First-principles data

Q: What does PBEsol+U give for a neutral vanadium-on-hafnium antisite defect in HfVO4 (Pmn2_1, orthorhombic) (24-atom cell)?
A: The total spin magnetic moment of the cell is 5 Bohr magnetons and the highest spin magnetic moment among all atomic sites is 1.683 Bohr magnetons.

Task: estimate the revTPSS result for N_O in LiNbO3-type lithium metatantalate (8.33% N).
Answer: total spin magnetic moment of the cell 1 Bohr magnetons and highest spin magnetic moment among all atomic sites 0.523 Bohr magnetons